First-principles data

We ran BEEF-vdW on rescaled rev-vdW-DF2 geometries on atomic oxygen occupying a subsurface interstice of cobalt/silicon-terminated CoSi(100) (the most weakly bound atom of an adsorbed layer of 5.1 O atoms/nm² (4 per cell), with the others left on the surface, most stable site 2.15 to 4.3 Å deep) (remark: the same calculation in rev-vdW-DF2 missed its lab check on pure metals) and found that its energy difference ΔE with respect to O at the surface adsorption site is 3.07 eV.